Calculations on CsGdO2 in P63/mmc, No. 194 with r²SCANh yield a calculated least direct gap of 4.04 eV, a calculated band gap with spin-orbit coupling of 4.01 eV, a density of 7.03 g/cm³ and an energy above competing phases of -53 meV/atom. With HSE06, we obtain for Cs2Rb11Ag2P5 in P63/mmc, No. 194 a calculated least direct gap of 1.01 eV and a calculated band gap with spin-orbit coupling of 0.78 eV. Calculations on lanthanum orthoborate (LaBO3) in C2/c, No. 15 with HSE06 yield a calculated least direct gap of 6.68 eV. With HSE06, we obtain for Zn3(SeH)2Se2 in Fdd2, No. 43 a calculated least direct gap of 3.02 eV and a calculated band gap with spin-orbit coupling of 2.95 eV. With HSE06, we obtain for GaSnTaO6 in P42nm a calculated least direct gap of 3.91 eV and a calculated band gap with spin-orbit coupling of 3.92 eV. Calculations on MgZnGaSbN4 in Pc, No. 7 with HSE06 yield a calculated least direct gap of 2.52 eV. Calculations on AgCuSiS3 in Cc, No. 9 with HSE06 yield a calculated least direct gap of 2.61 eV, a calculated band gap with spin-orbit coupling of 2.60 eV, a density of 4.19 g/cm³ and an energy above competing phases of 11 meV/atom. Calculations on In3AsSe2 in P3m1, No. 156 with HSE06 yield a calculated least direct gap of 0.57 eV and a calculated band gap with spin-orbit coupling of 0.52 eV. With HSE06, we obtain for Rb2CaZrO4 in Pbcm a calculated least direct gap of 5.44 eV. With r2SCAN, we obtain for dysprosium oxysulfide (Dy2O2S) in P-3m1, No. 164 (remark: 4f levels left out) a calculated least direct gap of 3.71 eV. Calculations on ordered CaTe0.2Se0.6S0.2 in R3m, No. 160 with HSE06+D3 yield a calculated least direct gap of 2.97 eV, a calculated band gap with spin-orbit coupling of 1.73 eV, a density of 3.92 g/cm³ and an energy above competing phases of 20 meV/atom. With r²SCAN+rVV10, we obtain for KTaSe2 in P63/mmc, No. 194 a calculated least direct gap of 1.35 eV. Calculations on AlSi2C2N in P63mc, No. 186 with HSE06 yield a calculated least direct gap of 5.37 eV. Calculations on Ag2AlBSe4 in I-4, No. 82 with HSE06 yield a calculated least direct gap of 2.41 eV, a calculated band gap with spin-orbit coupling of 2.34 eV, a density of 5.39 g/cm³ and an energy above competing phases of 32 meV/atom. With HSE06, we obtain for Zn3BeTe4 in P-43m, No. 215 a calculated least direct gap of 2.81 eV. Calculations on Cs2In2O3(O2) in C2, No. 5 with r2SCAN yield a calculated least direct gap of 1.75 eV.